DFT results

D022-TiGa3 / RPBE (remark: not checked against measurements) / ballistic conductance per area (across the (001) plane) 0.474 ×10¹⁵ S/m² / ballistic conductance per area (across the (100) plane) 0.531 ×10¹⁵ S/m² / ballistic conductance per area (across the (110) plane) 0.483 ×10¹⁵ S/m² / ballistic conductance per area (across the (101) plane) 0.531 ×10¹⁵ S/m² / ballistic conductance per area (across the (111) plane) 0.488 ×10¹⁵ S/m² / ballistic conductance per area (mean over all planes) 0.506 ×10¹⁵ S/m²
Hf2 Pd1 Sb3 (P-4m2, tetragonal), geometry optimized at the r²SCAN level / r2SCAN / ballistic conductance per area (across the (001) plane) 0.177 ×10¹⁵ S/m² / ballistic conductance per area (across the (100) plane) 0.481 ×10¹⁵ S/m² / ballistic conductance per area (across the (110) plane) 0.422 ×10¹⁵ S/m² / ballistic conductance per area (across the (101) plane) 0.450 ×10¹⁵ S/m² / ballistic conductance per area (across the (111) plane) 0.409 ×10¹⁵ S/m²
C1 Ge3 Mo5 (P63/mcm, hexagonal), geometry optimized at the r²SCAN level / LAK / ballistic conductance per area (across the (0001) plane) 0.685 ×10¹⁵ S/m² / ballistic conductance per area (across the (10-10) plane) 0.340 ×10¹⁵ S/m² / ballistic conductance per area (across the (11-20) plane) 0.346 ×10¹⁵ S/m² / ballistic conductance per area (across the (10-11) plane) 0.570 ×10¹⁵ S/m²
Pd3 Ti2 (Cmcm, orthorhombic), r2SCAN-relaxed structure, c < b < a / r²SCAN + SOC / ballistic conductance per area (across the (001) plane) 0.475 ×10¹⁵ S/m² / ballistic conductance per area (across the (100) plane) 0.372 ×10¹⁵ S/m² / ballistic conductance per area (across the (010) plane) 0.456 ×10¹⁵ S/m² / ballistic conductance per area (across the (110) plane) 0.451 ×10¹⁵ S/m² / ballistic conductance per area (across the (101) plane) 0.473 ×10¹⁵ S/m² / ballistic conductance per area (across the (011) plane) 0.476 ×10¹⁵ S/m²
Lu3Ru2Ge3 (Cmcm), r2SCAN structure, axes a < b < c / LAK / ballistic conductance per area (across the (111) plane) 0.289 ×10¹⁵ S/m²
NaTl (Fd-3m), r2SCAN structure / PBEsol (remark: the lattice has imaginary phonons at 295 K in one or more functionals) / ballistic conductance per area (across the (001) plane) 0.334 ×10¹⁵ S/m² / ballistic conductance per area (across the (110) plane) 0.329 ×10¹⁵ S/m² / ballistic conductance per area (across the (111) plane) 0.331 ×10¹⁵ S/m²
TiCr2 (Fd-3m), r2SCAN structure / LAK / ballistic conductance per area (across the (001) plane) 0.523 ×10¹⁵ S/m² / ballistic conductance per area (across the (110) plane) 0.537 ×10¹⁵ S/m² / ballistic conductance per area (across the (111) plane) 0.538 ×10¹⁵ S/m²
Au7 Cs4 Sn2 (R-3m, rhombohedral), geometry optimized at the r²SCAN level / r2SCAN / ballistic conductance per area (across the (0001) plane) 0.192 ×10¹⁵ S/m² / ballistic conductance per area (across the (10-10) plane) 0.129 ×10¹⁵ S/m² / ballistic conductance per area (across the (11-20) plane) 0.125 ×10¹⁵ S/m² / ballistic conductance per area (across the (10-11) plane) 0.133 ×10¹⁵ S/m²
Ni2ZrAl (Fm-3m) / HSE06 (remark: not checked against measurements; the lattice has imaginary phonons at 295 K in one or more functionals; this method has a lower state, which isn't used) / ballistic conductance per area (across the (001) plane) 0.675 ×10¹⁵ S/m² / ballistic conductance per area (across the (110) plane) 0.749 ×10¹⁵ S/m² / ballistic conductance per area (across the (111) plane) 0.805 ×10¹⁵ S/m² / ballistic conductance per area (mean over all planes) 0.752 ×10¹⁵ S/m²
delta-tungsten monocarbide, geometry optimized at the r²SCAN level / r2SCAN / ballistic conductance per area (across the (0001) plane) 0.224 ×10¹⁵ S/m² / ballistic conductance per area (across the (10-10) plane) 0.269 ×10¹⁵ S/m² / ballistic conductance per area (across the (11-20) plane) 0.269 ×10¹⁵ S/m² / ballistic conductance per area (across the (10-11) plane) 0.271 ×10¹⁵ S/m²
Ga3 Ni2 (P-3m1, trigonal), geometry optimized at the r²SCAN level / HSE06 / ballistic conductance per area (across the (0001) plane) 0.495 ×10¹⁵ S/m² / ballistic conductance per area (across the (10-10) plane) 0.638 ×10¹⁵ S/m² / ballistic conductance per area (across the (11-20) plane) 0.624 ×10¹⁵ S/m² / ballistic conductance per area (across the (10-11) plane) 0.609 ×10¹⁵ S/m²
B1 Co1 W1 (Pnma, orthorhombic), DFT-r2SCAN optimised structure, b0 < a0 < c0 / LAK / ballistic conductance per area (across the (001) plane) 0.162 ×10¹⁵ S/m² / ballistic conductance per area (across the (100) plane) 0.158 ×10¹⁵ S/m² / ballistic conductance per area (across the (010) plane) 0.239 ×10¹⁵ S/m² / ballistic conductance per area (across the (110) plane) 0.221 ×10¹⁵ S/m² / ballistic conductance per area (across the (101) plane) 0.169 ×10¹⁵ S/m² / ballistic conductance per area (across the (011) plane) 0.233 ×10¹⁵ S/m²
Cu3Au-type Mg3In / PBEsol (remark: not checked against measurements) / ballistic conductance per area (across the (001) plane) 0.818 ×10¹⁵ S/m² / ballistic conductance per area (across the (110) plane) 0.838 ×10¹⁵ S/m² / ballistic conductance per area (across the (111) plane) 0.829 ×10¹⁵ S/m² / ballistic conductance per area (mean over all planes) 0.831 ×10¹⁵ S/m²
full-Heusler LiIrGa2 / RPBE (remark: not checked against measurements) / ballistic conductance per area (across the (001) plane) 0.920 ×10¹⁵ S/m² / ballistic conductance per area (across the (110) plane) 0.888 ×10¹⁵ S/m² / ballistic conductance per area (across the (111) plane) 0.895 ×10¹⁵ S/m² / ballistic conductance per area (mean over all planes) 0.903 ×10¹⁵ S/m²
Al2 Ba1 Si2 (Cmcm, orthorhombic), after r2SCAN structural relaxation, unit cell with a < c < b / HSE06 / ballistic conductance per area (across the (001) plane) 0.0909 ×10¹⁵ S/m² / ballistic conductance per area (across the (100) plane) 0.139 ×10¹⁵ S/m² / ballistic conductance per area (across the (010) plane) 0.123 ×10¹⁵ S/m² / ballistic conductance per area (across the (110) plane) 0.139 ×10¹⁵ S/m² / ballistic conductance per area (across the (101) plane) 0.133 ×10¹⁵ S/m² / ballistic conductance per area (across the (011) plane) 0.106 ×10¹⁵ S/m²
rock salt scandium monoantimonide, geometry optimized at the r²SCAN level / PBEsol (remark: without dispersion, so weakly bound layers or chains may lie too far apart) / ballistic conductance per area (across the (001) plane) 0.182 ×10¹⁵ S/m² / ballistic conductance per area (across the (110) plane) 0.187 ×10¹⁵ S/m² / ballistic conductance per area (across the (111) plane) 0.191 ×10¹⁵ S/m²